Relaxed structures from a DFT study of an As vacancy near the interface of HfO2 on Ga-terminated GaAs(001)

They can include metastable forms and reference structures, such as a clean host or a free molecule. Learned potentials proposed many of the starting structures, and made any amorphous part.

A periodic cell (As39Ga48H2Hf38O87, charge +1), relaxed in HSE06:
214
Lattice="11.3358 0 0 0 11.3358 0 0.2078 -0.655 27.7449" pbc="T T T"
Ga 8.305 0.346 0.24
Ga 5.515 8.299 0.235
Ga 3.379 10.847 0.215
Ga 5.92 2.665 0.443
Ga 11.064 3.042 0.371
Ga 2.513 5.525 0.46
Ga 0.407 8.141 0.585
Ga 8.698 5.564 0.784
As 7.195 9.751 1.548
As 4.366 1.25 1.687
As 9.945 1.357 1.752
As 4.215 6.864 1.754
As 1.684 9.806 1.773
As 1.348 4.045 1.912
As 7.163 4.132 1.95
As 10.139 7.018 2.038
Ga 5.808 11.124 3.106
Ga 0.127 11.226 3.078
Ga 2.934 2.64 3.152
Ga 5.706 5.587 3.228
Ga 8.588 8.501 3.186
Ga 8.591 2.692 3.292
Ga 2.918 8.316 3.251
Ga 0.115 5.527 3.421
As 7.161 1.232 4.616
As 1.511 1.259 4.581
As 4.315 4.113 4.6
As 7.165 7.01 4.603
As 4.384 9.722 4.625
As 10.053 9.86 4.591
As 9.961 4.114 4.734
As 1.562 6.954 4.754
Ga 8.613 -0.121 6.036
Ga 0.095 2.664 6.017
Ga 5.789 2.735 5.988
Ga 0.086 8.41 6.042
Ga 2.915 11.141 5.979
Ga 3.016 5.551 6.109
Ga 8.52 5.576 6.078
Ga 5.753 8.302 6.128
As 4.389 1.257 7.361
As 1.488 4.158 7.42
As 9.984 6.996 7.438
As 7.173 9.804 7.442
As 10.046 1.275 7.466
As 7.139 4.122 7.517
As 1.524 9.779 7.492
As 4.43 6.805 7.668
Ga 2.703 2.45 8.553
Ga 8.627 2.697 8.848
Ga 11.366 5.541 8.835
Ga 0.068 -0.156 8.906
Ga 5.793 -0.094 8.863
Ga 2.981 8.368 8.893
Ga 8.542 8.373 8.853
Ga 5.724 5.222 9.276
As 1.471 6.942 10.226
As 1.538 1.319 10.291
As 7.14 1.384 10.271
As 9.973 4.199 10.29
As 7.155 6.99 10.325
As 9.878 9.833 10.289
As 4.364 9.866 10.282
Ga 5.735 3.177 11.306
Ga 0.171 2.85 11.607
Ga 11.342 8.391 11.599
Ga 3.041 0.01 11.729
Ga 5.792 8.496 11.71
Ga 8.434 -0.096 11.79
Ga 8.629 5.689 11.75
Ga 2.653 5.776 11.982
As 10.095 1.38 12.881
As 4.466 1.661 12.939
As 1.532 9.768 12.858
As 7.17 4.267 13.079
As 4.381 7.035 13.053
As 9.958 7.111 13.19
As 1.443 4.138 13.288
As 7.003 9.872 13.339
Ga 11.154 10.91 14.067
Ga 8.605 2.681 14.23
Ga 2.782 8.339 14.397
Ga 5.607 5.503 14.497
Ga 5.992 0.516 14.572
Ga 3.287 3.041 14.592
Ga 0.221 5.938 14.558
Ga 8.64 8.58 14.721
O 7.645 1.273 14.87
O 9.798 9.995 14.943
O 1.659 7.011 15.082
O 4.277 4.448 15.286
H 3.439 9.302 15.409
O 0.547 -0.105 15.726
O 9.023 3.027 16.027
O 3.083 2.026 16.054
O 5.956 6.112 16.197
O 11.066 5.489 16.289
O 5.791 0.975 16.383
O 8.219 7.844 16.382
O 10.929 8.158 16.491
O 5.509 9.141 16.853
Hf 1.654 0.96 16.992
Hf 7.823 1.488 16.992
Hf 10.467 10.218 16.956
O 3.323 -0.184 17.135
O 0.773 2.811 17.117
O 8.744 -0.16 17.191
Hf 1.448 7.059 17.163
O 3.506 7.295 17.176
Hf 10.395 3.842 17.292
Hf 4.233 5.279 17.257
Hf 6.39 7.594 17.532
O 2.209 5.175 17.637
O 1.727 9.015 17.806
Hf 4.549 1.387 17.933
Hf 9.744 7.346 17.876
Hf 3.819 9.384 17.902
O 11.368 0.319 18.171
O 4.067 3.473 18.215
O 9.272 5.332 18.316
O 9.155 2.361 18.545
O 6.542 1.935 18.621
O 5.344 6.054 18.723
O 10.307 9.179 18.732
Hf 1.984 3.57 18.843
O 2.489 1.553 18.913
O 0.22 6.973 18.859
O 7.93 7.8 18.911
O 4.902 -0.21 19.13
O 11.26 3.857 19.191
O 5.043 8.441 19.367
Hf 0.885 8.973 19.673
Hf 10.599 1.147 19.845
O 2.54 7.325 20.071
O 2.722 10.077 20.062
Hf 9.617 4.709 20.2
Hf 7.658 2.12 20.286
O 8.838 0.461 20.421
Hf 4.517 6.746 20.546
O 2.286 4.59 20.58
O 0.225 10.753 20.671
O 7.711 4.109 20.838
Hf 4.874 9.978 20.805
Hf 7.923 8.044 20.856
O 0.803 1.879 21.049
O 9.734 2.751 21.076
O 9.261 6.532 21.119
Hf 2.284 0.415 21.178
O 5.03 4.748 21.314
O 6.779 9.696 21.283
O 6.448 6.791 21.358
O 11.15 5.088 21.545
Hf 1.448 6.391 21.501
O 0.457 8.183 21.523
O 9.249 9.391 21.631
O 3.48 2.17 21.73
O 6.745 1.163 21.79
O 4.39 8.34 21.963
O 4.151 -0.077 22.141
Hf 3.392 4.058 22.238
Hf 8.075 -0.376 22.262
Hf 11.265 3.13 22.45
Hf 6.678 4.955 22.432
O 3.226 6.213 22.439
Hf 11.061 9.844 22.636
O 1.615 10.731 22.774
Hf 10.032 6.307 23.104
O 9.894 0.171 23.173
O 1.634 3.885 23.231
O 7.975 6.25 23.348
Hf 4.704 1.456 23.407
O 9.91 4.239 23.55
O 0.681 6.432 23.536
O 6.354 3.039 23.586
O 10.099 8.316 23.743
Hf 4.147 7.635 23.861
O 0.329 1.971 24.026
O 5.573 5.621 24.063
O 7.624 10.269 24.064
O 3.901 3.398 24.205
O 4.345 9.766 24.436
O 2.978 1.096 24.51
O 6.022 7.986 24.587
O 2.3 8.288 24.562
Hf 2.411 10.372 24.724
O 11.495 10.215 24.79
O 5.888 0.711 24.86
Hf 10.55 0.701 25.144
Hf 1.915 2.909 25.085
O 3.347 6.118 25.237
O 9.136 2.151 25.314
Hf 7.125 2.349 25.337
O 9.62 6.276 25.296
Hf 7.39 6.522 25.293
Hf 6.164 9.851 25.291
Hf 1.399 6.553 25.425
O 7.76 4.387 25.532
Hf 9.849 4.239 25.574
O 0.61 4.561 25.586
Hf 9.9 8.776 25.644
Hf 4.748 4.686 25.694
O 7.984 8.346 26.123
O 0.513 1.784 26.46
O 9.568 10.66 26.475
O 11.42 7.895 26.573
O 2.483 10.62 26.64
O 5.732 3.053 26.661
O 3.093 3.864 26.665
O 5.856 6.221 26.708
O 7.309 0.908 27.229
O 5.087 9.251 27.191
H 8.242 5.913 27.521
O 1.771 6.285 27.532
O 10.037 3.722 27.586

A periodic cell (As39Ga48H2Hf38O87, net moment 1 μB), relaxed in HSE06:
214
Lattice="11.3358 0 0 0 11.3358 0 0.2078 -0.655 27.7449" pbc="T T T"
Ga 8.297 0.371 0.237
Ga 5.507 8.316 0.233
Ga 3.366 10.867 0.208
Ga 5.909 2.695 0.442
Ga 11.052 3.06 0.37
Ga 2.504 5.542 0.456
Ga 0.401 8.164 0.575
Ga 8.683 5.588 0.773
As 7.185 9.782 1.537
As 4.343 1.287 1.667
As 4.205 6.884 1.75
As 9.932 1.38 1.754
As 1.669 9.832 1.765
As 1.334 4.068 1.905
As 7.152 4.161 1.948
As 10.123 7.048 2.017
Ga 5.799 11.178 3.079
Ga 0.121 11.257 3.091
Ga 2.906 2.656 3.164
Ga 5.693 5.61 3.231
Ga 2.91 8.345 3.245
Ga 8.589 8.54 3.175
Ga 8.583 2.727 3.297
Ga 0.098 5.56 3.406
As 1.484 1.285 4.607
As 7.153 1.262 4.609
As 4.302 4.129 4.592
As 7.166 7.049 4.582
As 4.354 9.816 4.575
As 10.044 9.891 4.598
As 9.976 4.132 4.73
As 1.54 6.986 4.736
Ga 2.915 -0.13 6.03
Ga 5.714 2.692 5.996
Ga 8.555 5.617 6.045
Ga 5.768 8.447 6.022
Ga 8.612 -0.076 6.05
Ga 0.102 2.704 6.085
Ga 2.924 5.509 6.083
Ga 0.08 8.44 6.055
As 4.31 1.323 7.433
As 10.002 1.321 7.512
As 1.53 4.104 7.487
As 7.162 4.106 7.452
As 4.322 7.009 7.457
As 9.996 7.011 7.454
As 1.502 9.814 7.506
As 7.173 9.85 7.451
Ga 5.993 5.805 8.701
Ga 0.109 5.566 8.824
Ga 8.593 8.447 8.85
Ga 0.088 -0.09 8.936
Ga 5.757 -0.039 8.851
Ga 8.587 2.728 8.956
Ga 3.095 2.856 8.968
Ga 2.911 8.389 8.955
As 1.599 1.367 10.239
As 6.995 1.469 10.34
As 10.038 4.197 10.297
As 1.625 6.777 10.301
As 9.933 9.833 10.318
As 4.365 9.869 10.287
As 7.213 7.061 10.358
Ga 0.227 2.793 11.636
Ga 5.394 3.114 11.578
Ga 11.397 8.265 11.581
Ga 2.956 -0.031 11.711
Ga 3.201 5.22 11.675
Ga 8.62 5.592 11.742
Ga 8.399 -0.081 11.776
Ga 5.74 8.483 11.761
As 10.076 1.366 12.881
As 1.5 9.71 12.852
As 4.348 6.955 13.016
As 4.374 1.451 13.123
As 7.123 4.228 13.093
As 1.567 4.107 13.233
As 9.971 7.019 13.176
As 7.041 9.824 13.342
Ga 11.142 10.887 14.053
Ga 8.582 2.66 14.235
Ga 2.791 8.281 14.347
Ga 5.603 5.516 14.505
Ga 0.307 5.84 14.485
Ga 6.002 0.391 14.638
Ga 3.27 2.996 14.668
Ga 8.681 8.509 14.707
O 7.614 1.263 14.896
O 9.801 9.957 14.945
O 1.653 6.991 15.076
O 4.302 4.41 15.319
H 3.434 9.232 15.389
O 0.537 -0.106 15.719
O 9.02 2.999 16.038
O 3.119 2.05 16.201
O 11.109 5.426 16.235
O 5.947 6.102 16.218
O 5.809 0.889 16.442
O 8.215 7.822 16.389
O 10.906 8.126 16.498
O 5.494 9.124 16.85
Hf 10.466 10.196 16.944
Hf 1.642 0.925 17.016
Hf 7.819 1.468 17.003
O 3.308 -0.212 17.148
O 0.76 2.773 17.134
Hf 1.425 7.028 17.139
O 8.753 -0.176 17.199
O 3.486 7.273 17.191
Hf 10.401 3.839 17.269
Hf 4.23 5.26 17.27
Hf 6.388 7.584 17.529
O 2.201 5.148 17.63
O 1.7 8.994 17.79
Hf 4.537 1.386 17.937
Hf 9.725 7.346 17.895
Hf 3.797 9.347 17.889
O 11.367 0.288 18.182
O 4.067 3.477 18.277
O 9.268 5.324 18.297
O 6.535 1.953 18.627
O 9.149 2.343 18.563
O 5.342 6.055 18.734
O 10.297 9.171 18.737
Hf 1.981 3.552 18.843
O 0.207 6.952 18.858
O 7.914 7.806 18.923
O 2.472 1.527 18.953
O 4.891 -0.196 19.151
O 11.252 3.857 19.184
O 5.028 8.441 19.367
Hf 0.875 8.964 19.663
Hf 10.583 1.144 19.84
O 2.53 7.323 20.069
O 2.707 10.065 20.052
Hf 9.614 4.704 20.185
Hf 7.648 2.123 20.286
O 8.826 0.459 20.431
Hf 4.507 6.746 20.543
O 2.269 4.585 20.58
O 0.213 10.746 20.668
O 7.704 4.113 20.834
Hf 4.862 9.98 20.796
Hf 7.91 8.043 20.866
O 0.784 1.874 21.051
O 9.724 2.753 21.078
O 9.252 6.53 21.107
Hf 2.278 0.421 21.15
O 5.022 4.747 21.316
O 6.764 9.695 21.294
O 6.433 6.793 21.363
O 11.139 5.087 21.539
Hf 1.437 6.389 21.492
O 0.442 8.178 21.517
O 9.236 9.392 21.634
O 3.471 2.173 21.726
O 6.731 1.163 21.795
O 4.375 8.34 21.961
O 4.136 -0.076 22.136
Hf 3.382 4.06 22.233
Hf 8.063 -0.374 22.265
Hf 11.255 3.131 22.445
Hf 6.672 4.955 22.43
O 3.214 6.212 22.435
Hf 11.056 9.851 22.626
O 1.605 10.739 22.762
Hf 10.024 6.311 23.093
O 9.885 0.175 23.17
O 1.625 3.887 23.229
O 7.967 6.26 23.341
Hf 4.697 1.458 23.394
O 9.899 4.245 23.543
O 0.672 6.432 23.528
O 6.347 3.044 23.579
O 10.096 8.32 23.738
Hf 4.138 7.64 23.853
O 0.32 1.977 24.024
O 5.567 5.628 24.061
O 7.624 10.275 24.074
O 3.894 3.406 24.2
O 4.336 9.771 24.428
O 2.971 1.104 24.503
O 2.289 8.296 24.549
O 6.014 7.993 24.58
Hf 2.402 10.381 24.708
O 11.488 10.224 24.784
O 5.878 0.717 24.854
Hf 10.541 0.709 25.14
Hf 1.907 2.916 25.081
O 3.334 6.127 25.229
O 9.126 2.158 25.305
Hf 7.115 2.355 25.334
O 9.613 6.279 25.288
Hf 7.382 6.527 25.29
Hf 6.151 9.855 25.288
Hf 1.387 6.563 25.418
O 7.753 4.394 25.524
Hf 9.842 4.245 25.567
O 0.601 4.569 25.581
Hf 9.888 8.79 25.635
Hf 4.737 4.697 25.689
O 7.977 8.349 26.118
O 0.5 1.797 26.458
O 9.558 10.673 26.471
O 11.41 7.908 26.559
O 2.474 10.628 26.624
O 5.721 3.07 26.651
O 3.081 3.876 26.659
O 5.844 6.234 26.701
O 7.304 0.94 27.225
O 5.078 9.267 27.181
H 8.225 5.929 27.499
O 1.763 6.303 27.522
O 10.022 3.739 27.579

A periodic cell (As39Ga48H2Hf38O87, charge -1), relaxed in HSE06:
214
Lattice="11.3358 0 0 0 11.3358 0 0.2078 -0.655 27.7449" pbc="T T T"
Ga 8.308 0.35 0.246
Ga 3.382 10.846 0.233
Ga 5.518 8.3 0.251
Ga 11.077 3.037 0.381
Ga 5.933 2.671 0.46
Ga 2.523 5.521 0.466
Ga 0.42 8.137 0.594
Ga 8.712 5.559 0.8
As 7.205 9.752 1.546
As 4.373 1.254 1.691
As 9.954 1.352 1.756
As 4.229 6.845 1.756
As 1.699 9.793 1.788
As 1.366 4.038 1.912
As 7.187 4.122 1.971
As 10.155 7.012 2.046
Ga 5.818 11.125 3.119
Ga 0.143 11.229 3.102
Ga 2.948 2.641 3.189
Ga 8.598 8.499 3.197
Ga 8.63 2.692 3.334
Ga 5.711 5.564 3.254
Ga 2.937 8.293 3.274
Ga 0.135 5.519 3.438
As 7.169 1.234 4.62
As 1.517 1.261 4.603
As 4.322 4.107 4.637
As 7.18 7.001 4.596
As 4.393 9.723 4.617
As 10.067 9.853 4.596
As 10.03 4.097 4.774
As 1.585 6.927 4.779
Ga 8.629 -0.113 6.043
Ga 5.771 2.687 6.043
Ga 2.937 11.153 6.002
Ga 0.193 2.689 6.135
Ga 8.55 5.562 6.072
Ga 5.757 8.298 6.117
Ga 0.104 8.395 6.058
Ga 2.992 5.505 6.197
As 4.323 1.258 7.392
As 10.013 6.971 7.449
As 7.203 9.775 7.417
As 10.041 1.289 7.477
As 7.14 4.15 7.494
As 1.518 9.788 7.493
As 1.646 4.038 7.607
As 4.445 6.836 7.665
Ga 5.792 -0.106 8.783
Ga 0.085 5.488 8.821
Ga 0.071 -0.13 8.925
Ga 8.598 2.718 8.854
Ga 2.986 8.388 8.901
Ga 8.588 8.392 8.857
Ga 3.176 2.651 9.104
Ga 5.798 5.334 9.302
As 7.021 1.438 10.218
As 1.448 6.963 10.227
As 1.524 1.297 10.258
As 9.968 4.206 10.297
As 7.219 7.068 10.347
As 4.349 9.906 10.279
As 9.855 9.883 10.293
Ga 5.168 3.164 10.694
Ga 0.162 2.802 11.582
Ga 11.297 8.402 11.599
Ga 5.766 8.521 11.691
Ga 2.979 0.032 11.754
Ga 8.358 -0.023 11.763
Ga 8.569 5.637 11.79
Ga 2.619 5.793 11.995
As 10.04 1.411 12.892
As 4.461 1.702 12.881
As 1.498 9.754 12.871
As 7.042 4.173 12.972
As 4.386 7.026 13.054
As 9.929 7.092 13.187
As 1.42 4.122 13.291
As 6.968 9.9 13.331
Ga 11.114 10.93 14.042
Ga 8.545 2.767 14.217
Ga 2.768 8.325 14.37
Ga 5.974 0.573 14.522
Ga 5.659 5.465 14.474
Ga 0.203 5.928 14.548
Ga 3.304 3.032 14.575
Ga 8.616 8.588 14.68
O 7.633 1.31 14.875
O 9.777 9.998 14.947
O 1.652 6.989 15.085
O 4.284 4.45 15.291
H 3.393 9.268 15.431
O 0.511 -0.073 15.715
O 9.001 3.047 16.045
O 3.083 2.059 16.086
O 5.959 6.11 16.193
O 11.035 5.521 16.31
O 5.773 0.997 16.368
O 8.225 7.853 16.372
O 10.945 8.18 16.489
O 5.519 9.138 16.834
Hf 10.446 10.232 16.937
Hf 1.637 0.973 16.974
Hf 7.8 1.502 16.969
O 3.3 -0.177 17.122
O 0.752 2.823 17.113
Hf 1.449 7.067 17.148
O 8.73 -0.139 17.198
Hf 4.232 5.285 17.234
O 3.508 7.294 17.175
Hf 10.376 3.857 17.286
Hf 6.403 7.587 17.505
O 2.202 5.18 17.624
Hf 9.751 7.345 17.846
O 1.736 9.016 17.812
Hf 4.529 1.406 17.903
Hf 3.829 9.389 17.862
O 11.361 0.324 18.171
O 4.061 3.488 18.224
O 9.259 5.338 18.325
O 6.523 1.946 18.616
O 9.138 2.374 18.565
O 5.347 6.058 18.717
O 10.297 9.183 18.72
Hf 1.979 3.579 18.826
O 2.47 1.564 18.908
O 0.219 6.982 18.859
O 7.934 7.791 18.9
O 4.886 -0.209 19.104
O 11.251 3.855 19.194
O 5.028 8.448 19.354
Hf 0.87 8.981 19.658
Hf 10.593 1.162 19.838
O 2.543 7.321 20.071
O 2.708 10.085 20.074
Hf 9.613 4.71 20.2
Hf 7.648 2.125 20.269
O 8.835 0.469 20.421
Hf 4.518 6.752 20.526
O 2.276 4.59 20.577
O 0.21 10.759 20.672
O 7.703 4.109 20.835
Hf 7.922 8.046 20.839
Hf 4.862 9.986 20.78
O 0.794 1.88 21.055
O 9.729 2.758 21.089
O 9.254 6.532 21.125
Hf 2.277 0.419 21.177
O 5.027 4.752 21.313
O 6.775 9.702 21.252
O 6.449 6.795 21.354
O 11.147 5.094 21.546
Hf 1.445 6.399 21.493
O 0.457 8.191 21.518
O 9.243 9.391 21.626
O 3.478 2.174 21.727
O 6.733 1.164 21.781
O 4.392 8.345 21.954
O 4.151 -0.073 22.132
Hf 8.065 -0.375 22.249
Hf 3.387 4.062 22.231
Hf 6.676 4.958 22.43
O 3.22 6.217 22.437
Hf 11.262 3.136 22.45
Hf 11.057 9.85 22.631
O 1.609 10.737 22.774
Hf 10.03 6.309 23.105
O 9.88 0.164 23.18
O 1.634 3.886 23.233
Hf 4.712 1.461 23.396
O 7.972 6.248 23.351
O 0.68 6.438 23.535
O 6.359 3.036 23.585
O 9.911 4.244 23.556
O 10.098 8.322 23.741
Hf 4.144 7.64 23.85
O 0.326 1.97 24.021
O 7.595 10.27 24.044
O 5.573 5.618 24.06
O 3.905 3.4 24.197
O 4.342 9.769 24.427
O 2.978 1.099 24.504
O 6.014 7.984 24.587
O 2.3 8.292 24.557
Hf 2.41 10.377 24.727
O 11.498 10.218 24.791
O 5.88 0.717 24.862
Hf 10.549 0.704 25.148
Hf 1.917 2.908 25.083
O 3.349 6.122 25.23
O 9.136 2.155 25.313
Hf 7.123 2.347 25.347
O 9.622 6.281 25.296
Hf 7.388 6.524 25.296
Hf 6.153 9.85 25.292
Hf 1.402 6.551 25.428
O 7.761 4.388 25.528
Hf 9.847 4.244 25.584
O 0.608 4.563 25.581
Hf 9.908 8.775 25.645
Hf 4.749 4.689 25.696
O 7.989 8.349 26.107
O 0.517 1.783 26.455
O 9.564 10.66 26.465
O 11.428 7.895 26.573
O 2.498 10.617 26.638
O 5.735 3.061 26.667
O 3.09 3.866 26.65
O 5.859 6.222 26.703
O 7.316 0.918 27.22
O 5.087 9.247 27.184
H 8.261 5.894 27.512
O 1.777 6.279 27.524
O 10.047 3.716 27.583

A periodic cell (As39Ga48H2Hf38O87, net moment 1 μB), relaxed in HSE06:
214
Lattice="11.3358 0 0 0 11.3358 0 0.2078 -0.655 27.7449" pbc="T T T"
Ga 8.307 0.345 0.245
Ga 5.517 8.295 0.245
Ga 3.383 10.844 0.226
Ga 11.07 3.037 0.378
Ga 5.924 2.663 0.453
Ga 2.517 5.521 0.468
Ga 0.413 8.137 0.591
Ga 8.702 5.56 0.789
As 7.199 9.747 1.55
As 4.371 1.246 1.694
As 9.949 1.353 1.756
As 4.219 6.857 1.76
As 1.69 9.8 1.779
As 1.354 4.04 1.916
As 7.168 4.129 1.957
As 10.143 7.013 2.04
Ga 5.813 11.115 3.121
Ga 0.138 11.228 3.093
Ga 2.942 2.638 3.175
Ga 5.701 5.571 3.244
Ga 8.592 8.497 3.195
Ga 8.602 2.693 3.308
Ga 2.928 8.315 3.269
Ga 0.117 5.522 3.433
As 7.167 1.228 4.616
As 1.518 1.258 4.597
As 4.318 4.106 4.626
As 7.165 7.003 4.602
As 4.385 9.728 4.642
As 10.061 9.856 4.594
As 9.982 4.104 4.752
As 1.571 6.946 4.76
Ga 8.621 -0.121 6.042
Ga 5.772 2.687 6.02
Ga 2.937 11.174 6.023
Ga 0.138 2.675 6.066
Ga 2.981 5.522 6.147
Ga 8.525 5.568 6.079
Ga 5.753 8.292 6.134
Ga 0.097 8.406 6.051
As 4.336 1.304 7.422
As 9.988 6.991 7.437
As 7.18 9.796 7.436
As 10.056 1.271 7.469
As 1.544 4.092 7.491
As 7.142 4.108 7.507
As 1.532 9.781 7.496
As 4.428 6.793 7.672
Ga 5.779 -0.082 8.818
Ga 11.393 5.518 8.797
Ga 0.107 -0.125 8.922
Ga 8.636 2.697 8.85
Ga 3.073 2.791 8.939
Ga 2.99 8.369 8.899
Ga 8.56 8.384 8.855
Ga 5.746 5.218 9.277
As 1.585 1.355 10.237
As 1.46 6.94 10.215
As 7.128 1.377 10.251
As 9.994 4.196 10.286
As 7.174 7.004 10.318
As 9.89 9.847 10.28
As 4.368 9.879 10.278
Ga 5.693 3.188 11.228
Ga 0.19 2.806 11.584
Ga 11.334 8.388 11.591
Ga 3.006 0.028 11.706
Ga 8.631 5.675 11.736
Ga 5.789 8.495 11.695
Ga 8.425 -0.097 11.773
Ga 2.644 5.738 11.944
As 10.087 1.376 12.873
As 4.464 1.662 12.921
As 1.53 9.761 12.852
As 4.374 7.009 13.022
As 7.157 4.253 13.054
As 9.956 7.097 13.186
As 1.435 4.118 13.285
As 6.995 9.868 13.333
Ga 11.149 10.905 14.054
Ga 8.601 2.687 14.217
Ga 2.78 8.32 14.366
Ga 5.61 5.494 14.478
Ga 0.224 5.921 14.547
Ga 5.989 0.523 14.551
Ga 3.293 3.033 14.581
Ga 8.637 8.574 14.701
O 7.643 1.278 14.87
O 9.797 9.988 14.943
O 1.661 6.997 15.079
O 4.284 4.441 15.287
H 3.442 9.261 15.4
O 0.54 -0.102 15.72
O 9.02 3.026 16.026
O 3.087 2.032 16.062
O 5.955 6.111 16.184
O 11.059 5.494 16.293
O 5.789 0.973 16.375
O 8.226 7.839 16.376
O 10.939 8.16 16.488
O 5.518 9.136 16.847
Hf 10.464 10.216 16.945
Hf 1.652 0.959 16.982
Hf 7.818 1.486 16.98
O 3.318 -0.189 17.127
O 0.769 2.81 17.111
O 8.743 -0.158 17.192
Hf 4.236 5.276 17.246
Hf 1.452 7.057 17.151
O 3.51 7.29 17.177
Hf 10.392 3.842 17.285
Hf 6.4 7.585 17.517
O 2.211 5.171 17.629
O 1.734 9.01 17.806
Hf 4.545 1.387 17.918
Hf 9.751 7.339 17.862
Hf 3.826 9.379 17.886
O 11.37 0.315 18.168
O 4.069 3.473 18.214
O 9.27 5.328 18.316
O 9.152 2.36 18.548
O 6.539 1.933 18.616
O 5.351 6.05 18.717
O 10.307 9.174 18.725
Hf 1.985 3.568 18.834
O 2.486 1.552 18.907
O 0.223 6.969 18.856
O 7.935 7.79 18.904
O 4.898 -0.214 19.12
O 11.26 3.852 19.188
O 5.04 8.438 19.362
Hf 0.883 8.969 19.665
Hf 10.601 1.145 19.839
O 2.544 7.317 20.071
O 2.72 10.074 20.065
Hf 9.619 4.704 20.197
Hf 7.659 2.115 20.277
O 8.841 0.457 20.418
Hf 4.521 6.742 20.538
O 2.286 4.583 20.577
O 0.222 10.748 20.67
O 7.711 4.102 20.836
Hf 7.925 8.038 20.847
Hf 4.872 9.975 20.795
O 0.802 1.872 21.049
O 9.736 2.747 21.076
O 9.261 6.526 21.12
Hf 2.283 0.409 21.179
O 5.031 4.743 21.313
O 6.78 9.692 21.268
O 6.451 6.786 21.354
O 11.151 5.083 21.543
Hf 1.449 6.387 21.498
O 0.459 8.179 21.519
O 9.249 9.384 21.628
O 3.48 2.165 21.729
O 6.746 1.157 21.783
O 4.394 8.335 21.958
O 4.154 -0.082 22.137
Hf 3.393 4.053 22.236
Hf 8.074 -0.382 22.256
Hf 11.266 3.125 22.448
Hf 6.679 4.947 22.433
O 3.226 6.208 22.437
Hf 11.062 9.84 22.634
O 1.615 10.727 22.773
Hf 10.033 6.301 23.104
O 9.891 0.161 23.175
O 1.636 3.879 23.23
O 7.975 6.242 23.348
Hf 4.706 1.451 23.406
O 0.683 6.428 23.534
O 6.356 3.029 23.584
O 9.912 4.234 23.55
O 10.101 8.312 23.742
Hf 4.146 7.631 23.857
O 0.329 1.965 24.023
O 5.574 5.612 24.062
O 7.611 10.264 24.053
O 3.902 3.393 24.203
O 4.344 9.76 24.432
O 2.978 1.091 24.507
O 6.019 7.978 24.586
O 2.3 8.284 24.559
Hf 2.412 10.367 24.727
O 11.498 10.211 24.79
O 5.884 0.706 24.861
Hf 10.551 0.698 25.147
Hf 1.915 2.905 25.085
O 3.347 6.115 25.233
O 9.136 2.146 25.311
Hf 7.123 2.341 25.343
O 9.623 6.27 25.293
Hf 7.39 6.516 25.295
Hf 6.16 9.842 25.292
Hf 1.4 6.547 25.427
O 7.761 4.38 25.529
Hf 9.848 4.233 25.578
O 0.61 4.556 25.582
Hf 9.904 8.772 25.644
Hf 4.748 4.682 25.698
O 7.987 8.341 26.113
O 0.514 1.781 26.458
O 9.566 10.656 26.47
O 11.423 7.891 26.573
O 2.495 10.615 26.639
O 5.732 3.051 26.663
O 3.091 3.863 26.66
O 5.857 6.216 26.706
O 7.314 0.911 27.224
O 5.089 9.244 27.187
H 8.252 5.901 27.509
O 1.772 6.278 27.528
O 10.041 3.716 27.583
